crystal; symmetry; measured; functional; result
zinc-blende ZnS; -; band gap = 3.8 eV (cubic, single crystal); HSE06; calculated bandgap energy 3.4 eV
NaCaP; P-62m, no. 189; -; r2SCAN+rVV10; net magnetic moment μ 0.0 μ_B/atom
LiPdCu6; P4/mmm, no. 123; -; r2SCAN; "crystal density 8.63 g/cc; atomization energy per atom 3.73 eV/atom; N(EF) 0.231 per eV per atom"
KAuMoO4; C2/c, no. 15; -; HSE06; calculated min. direct gap 3.77 eV
K2BH4; P3m1, no. 156; -; r2SCAN+rVV10; "minimum plasma energy over polarizations 0.24 eV; solar absorptance of a flat surface 57 %; −ε′/ε″ (633 nm) 0.00; reflectance at 633 nm 41 %; visible light transmission (VLT) at 10 nm film thickness 77 %; difference in %R between polarizations (λ = 633 nm) 14 points"
ZnIBr; Pmmn, no. 59; -; r2SCAN+D4; "crystal density 4.63 g/cc; signed distance to the hull of all other phases (positive above) 15 meV per atom"
K2BaSbH; P4/mmm, no. 123; -; r2SCAN+rVV10; enthalpy of formation -0.7 eV/atom
LiPH2Se2; C2/m, no. 12; -; r2SCAN+D4; "crystal density 2.98 g/cc; signed distance to the hull of all other phases (positive above) 5 meV per atom"
K3P4F3; P2/m; -; r2SCAN+rVV10 with independent particles and HSE06's gap; "independent-particle electronic dielectric constant 6.46; polarization anisotropy of the absorption onset 0.99 eV; theoretical maximum solar cell efficiency for a film 500 nm thick 26.6 %; abs. coeff. (589 nm) 7.12 per μm"
ordered Mg0.5Hg0.5O; R-3m, no. 166; -; HSE06; volume per atom 13 Å3/atom
double perovskite Ba2YSbO6; Fm-3m, no. 225; -; r2SCAN; electronic contribution to the dielectric constant 3.95
La4Ac2B2N7; C2/m, no. 12; -; PBEsol; enthalpy of formation -1.3 eV/atom